Calculated properties

| formula | space group | system | theory | remark | result |
|---|---|---|---|---|---|
| decomposition of adsorbed RhO(CH2CHCHCH2) to adsorbed RhO and adsorbed CH2CHCHCH2 on the Rh(111) surface | - | - | RPBE//rev-vdW-DF2 | this method puts whole depositions too far uphill | reaction energy at infinite separation of the adsorbed species 0.32 eV |
| free pair of neutral cobalt and copper atoms | - | lowest electronic state found, relative to the separate atoms | scalar-relativistic MP2 | not checked against measurements | interatomic potential energy U(r) at r = 0.25 Å 8303.5 eV; interatomic potential energy U(r) at r = 0.3 Å 5373.1 eV; interatomic potential energy U(r) at r = 0.35 Å 3675.4 eV; interatomic potential energy U(r) at r = 0.4 Å 2532.1 eV; interatomic potential energy U(r) at r = 0.45 Å 1729.5 eV; interatomic potential energy U(r) at r = 0.5 Å 1207.8 eV |
| gaseous Hf(NMe2)4⁻ | - | doublet, anion of: tetrakis(dimethylamido)hafnium (TDMAH) | ωB97X-D3(BJ) | the ion is at best metastable | ZPVE 8.822 eV |
| the reaction CN* → C* + N* on Si/Ti-terminated Ti5Si3(0001) | - | - | harmonic transition-state theory on r²SCAN+rVV10//rev-vdW-DF2 | the same calculation in rev-vdW-DF2 missed its lab check on barriers; run without spin, with rev-vdW-DF2's change with spin added; the program warned about an electronic state | lg(k_fwd/s⁻¹) at 200 °C -3.9; lg(k_fwd/s⁻¹) at 300 °C -1.0; lg(k_fwd/s⁻¹) at 400 °C 1.2 |
| GaAs | F-43m | Si on As's site at the intrinsic stacking fault on (111), charge -1, relative to its site in the bulk on the polar fault's lower-energy side | r²SCAN (VASP) | not checked against measurements; uncertain by about 0.005 eV from the potential step across the fault | relative energy of the site in a hexagonally stacked layer 0.4 Å from the fault centre towards the anion-terminated face 0.024 eV; site energy at 2.9 Å from the fault center toward the cation face (hexagonal stacking) 0.017 eV; E_site (cubic stacking, 3.7 Å from the fault midplane toward the anion face) 0.007 eV; E_site (cubic stacking, 10.2 Å from the fault midplane toward the anion face) -0.001 eV |
| lanthanum and tungsten co-doped tetragonal-phase ZrO2 (P42/nmc), at 6.25% and 3.12% of cation sites, respectively | - | stress-free, one quasi-random Zr29La2WO64 cell | DFT (PBEsol) | the same calculation in r2SCAN+rVV10 missed its lab check | average clamped static dielectric constant 45.7; smallest principal value of εr^S (static) 23.1; intermediate principal static dielectric constant at constant strain 55.8; highest principal static k value at fixed strain 58.3 |
| SiC (4H polytype, (000-1) face, H-covered) | - | neutral Ge atom on Si's site, 0.98 nm² cell | rev-vdW-DF2//r²SCAN+rVV10 | r2SCAN+rVV10 missed its lab check | segregation energy from the sixth atomic layer to the second atomic layer (negative if favourable) -0.04 eV; segregation energy from the sixth atomic layer to the fourth atomic layer (negative if favourable) 0.03 eV |
| amorphous sp²-bonded BN | - | one H2 molecule, at one cell's lowest site, centred 2.88 Å from the nearest atom of the undisturbed glass, closest contact H to N 2.68 Å | rev-vdW-DF2 on r²SCAN+rVV10 geometries | not checked against measurements; the glass is a bond-switching model; for the intact gas, which may also react with the glass | gas insertion energy E_ins (w.r.t. the free gas, negative for binding) -0.13 eV |
| Sc-doped InGaZnO4 (R3m, 25% of Zn sites substituted, 3.1×10²¹ cm⁻³) | - | crystal with Ga and Zn in separate layers, periodic array of neutral dopants, at the undoped r2SCAN lattice, no spin-orbit coupling | LAK on r²SCAN geometries | not checked against measurements | Fermi energy measured from the bottom of the conduction band for rigid filling of the undoped host bands with as many electrons 1.952 eV; Fermi-level DOS of the undoped crystal in the rigid-band approximation (RBA) at the same electron density n 3.4e+21 per eV per cm³ |
| first transition state in the aqueous cleavage of the Si-O bond of Si(CH3)(OH)2-OSi(OH)3 (a cluster model of a low-k organosilicate) by HF | - | 3 further explicit waters, etchant at 1 mol/L, associative path; at this point: Si-F forms | B3LYP-D4/C-PCM | - | length of the Si–O bond to the leaving group 1.654 Å; imaginary frequency magnitude 171 1/cm; length of the forming Si–F bond 2.184 Å; entering group–reaction centre–leaving group angle 85 degrees |
| short-circuited Nb(110)/Hf0.5Zr0.5O2(001)/Nb(110) capacitor with a polar Pca2_1 film | - | 8 cation planes thick, ordered alloy, bcc Nb strained to fit the film, abrupt single-domain model, polarization counted from cubic fluorite, planes counted from the interface that the polarization points away from | r²SCAN+rVV10 | not checked against measurements | DOS at the Fermi level in cation layer 1 0.14 per eV per cation; DOS at the Fermi level in cation layer 2 0.0082 per eV per cation; DOS at the Fermi level in cation layer 3 0.00074 per eV per cation; DOS at the Fermi level in cation layer 4 9e-05 per eV per cation; DOS at the Fermi level in cation layer 5 0.00016 per eV per cation; DOS at the Fermi level in cation layer 6 0.0020 per eV per cation |
| the reaction SiHF3* → SiHF2* + F* on Mo(110) | - | - | rev-vdW-DF2 | this method missed its lab check; the path may rise further; it probably has a faster way to split; only an estimate, as no saddle converged | Ea from the adsorbed reactant 0.09 eV; apparent activation energy relative to the gas-phase reactant -0.13 eV |
| amorphous InGaZnO4 of low density (4.75 g/cm³) | - | O atom (bonded to 2 In and 1 Zn; 3.23 Å from the defect) at an O vacancy (charge +2; the missing O was bonded to 3 In; nearest metals In at 2.3 Å, In at 2.5 Å, In at 2.7 Å, Ga at 3.2 Å and Ga at 3.6 Å) | r2SCAN meta-GGA | such values missed their lab check; a learned potential made the glass | ¹⁷O quadrupole coupling constant (C_Q) 5.85 MHz; quadrupolar asymmetry parameter ηQ 0.52 |
| non-crystalline HfO2 with 6.7 surface OH groups per square nanometer | - | reaction Hf(NMe2)4 → HfC8H24N4(H)* (in which the surface's O-H bond parts, with what it took from the surface in brackets; Hf(NMe2)4 = tetrakis(dimethylamido)hafnium) at a full inhibitor layer of 1,2,4-triazole (bound by triazole + OH* → C2H2N3* + H2O; 4.2 per nm²), less one molecule per cell,, 1.19 nm² cell, gas at 10 Pa | transition-state theory on rev-vdW-DF2//r²SCAN+rVV10 | not checked against measurements; one patch of a glass that a learned potential made; with estimated vibrations | log10 of forward reaction events per site per second at 250 °C, disregarding the reverse reaction 4.1 |
| fcc Cu | - | (Ag_Cu–Va_Cu) defect complex, in the lowest form on its migration path | RPBE | the same calculation in PBEsol missed its lab check | lowest eigenvalue of the elastic dipole tensor (positive for lattice expansion) 0.6 eV; second-largest principal component of the elastic dipole tensor (positive if the defect expands the lattice) 2.4 eV; largest principal value of the elastic dipole tensor (positive for lattice expansion) 2.7 eV |
| non-crystalline SiO2 with 4.1 surface OH groups per square nanometer | - | reaction O-H* + SiMe2Cl2 → O-SiMe2Cl* + HCl (SiMe2Cl2 = dichlorodimethylsilane), 1.45 nm² cell, gas at 10 Pa | transition-state theory on r²SCAN+rVV10 | this method missed its lab check on sticking probabilities; one patch of a glass that a learned potential made; the adsorbed and transition states count from slightly different forms of the surface; the reference surface relaxed to a lower form; the slab has a lower form | log10 of the site-normalised net rate (s⁻¹) at 150 °C, parallel reactions not considered -4.4; log10 of the site-normalised net rate (s⁻¹) at 250 °C, parallel reactions not considered -3.7; log10 of the site-normalised net rate (s⁻¹) at 350 °C, parallel reactions not considered -3.3; log10 of the site-normalised net rate (s⁻¹) at 450 °C, parallel reactions not considered -2.9 |
| amorphous In-Ga-Zn oxide (In:Ga:Zn = 3:1:2) | - | O atom (bonded to 2 In and 2 Zn; 2.58 Å from the defect) at an O vacancy holding one H (charge -1; as H on metal; the missing O was bonded to 3 In and 1 Zn; nearest metals In at 1.7 Å, In at 2.1 Å, In at 2.5 Å, In at 2.7 Å and Zn at 3.7 Å) | r2SCAN meta-GGA | not checked against measurements; a learned potential made the glass; it may ionize in a larger cell; metals trap two of the electrons, and in HSE06 such forms are almost never as stable as charge +1; without the cell's charged background, about 0.2 eV higher per unit of positive charge; with the core hole its sign may differ | ΔEB(O 1s, initial state) with respect to the pristine-film O average 0.07 eV; ΔEB(O 1s, initial state) with respect to the same site in the defect-free cell 0.04 eV |
| Si(001)-2×1 with adsorbed H on all spectator sites | - | band of the symmetric Ge-Si stretch of Si bonded to two Cl and two Ge (mixed with the symmetric Si-Cl stretch of Cl bonded to Si; motion of the slab's own bonds; one mode per cell) at the reacting site after the step SiCl2(g) → SiCl2* (at the two atoms of one dimer (bare Ge and bare Ge)), 2.4 nm² cell | r²SCAN+rVV10 | the product may have lower forms | average length of the stretching bonds 2.337 Å; longitudinal interatomic force constant (Cartesian IFC) of the bond 9.2 eV/Å² |
| N on O's site in amorphous In-Zn oxide (In:Zn = 1:5) | - | at an O site originally bonded to Zn at 2.08 Å, Zn at 2.08 Å, In at 2.20 Å, In at 2.31 Å | DD-PBE0 | a learned potential made the glass; not checked against measurements, and a related check on crystals missed; a single hole may be bound too weakly; one site in one model | effective electron correlation energy (U) -0.26 eV |
| gaseous ZnMe(OPh) | - | name: methyl(phenoxo)zinc | ωB97M-V without VV10//ωB97X-D3(BJ) | not checked against measurements | rotationally averaged electronic polarisability in the static limit 16.7 Å3 |
| freestanding (001)-oriented brookite (Pbca) TiO2 film 6 cation layers thick | - | indexed on a 9.2 × 5.4 × 5.1 Å cell, with 1 × (O replaced by 2 F) on each face per 50 Å² cell | r²SCAN+rVV10 | not checked against measurements | (d_1,2 − d_bulk)/d_bulk for cation planes numbered from the surface (mean over both sides of the slab) -0.8 %; (d_2,3 − d_bulk)/d_bulk for cation planes numbered from the surface (mean over both sides of the slab) 0.8 %; (d_3,4 − d_bulk)/d_bulk for cation planes numbered from the surface (mean over both sides of the slab) -0.6 % |
| Si-terminated bare CoSi2(111) surface (outermost trilayer Si-Co-Si) | - | Cl atom (in CH3AlCl; bonded to Al, and to Si of the surface) of reacted AlMe2Cl (split into CH3AlCl (on Co and Si) and CH3 (on Si)), coverage 0.91 per nm² | r²SCAN ΔSCF on r²SCAN+rVV10 geometries | not checked against measurements; other products may be lower | core-level Cl 2p3/2 binding-energy shift (relative to Cl bonded to Al in gaseous AlMe2Cl, after adding the adsorbate-free surface's work function) -0.99 eV; initial-state part of the Cl 2p3/2 shift (relative to Cl bonded to Al in gaseous AlMe2Cl, after adding the adsorbate-free surface's work function) 1.97 eV; final-state (screening) part of the Cl 2p3/2 shift (relative to Cl bonded to Al in gaseous AlMe2Cl, after adding the adsorbate-free surface's work function) -2.96 eV |
| interstitial H in a stack of orthorhombic Hf0.5Zr0.5O2 between W(001) electrodes with 6.0 more O per nm² | - | 3.1 Å inside the electrode from interface 2, 7.5×10¹³ per cm² | HSE06 hybrid DFT | one site in one model | Bader charge of the H atom -0.56 e |
| surface decomposition of SiHCl* to SiCl* + H* on the Si termination of Mo3Si(110) | - | - | harmonic transition-state theory on rev-vdW-DF2 | this method missed its lab check on barriers | lg(k_fwd/s⁻¹) at 200 °C 10.8; lg(k_fwd/s⁻¹) at 300 °C 11.3; lg(k_fwd/s⁻¹) at 400 °C 11.6 |